Simulation summary

When cubic perovskite barium titanate is calculated with rigid-ion Morse (force field) (remark: doubtful), the energy difference ΔE with respect to the P4mm phase is -0.01 meV/atom.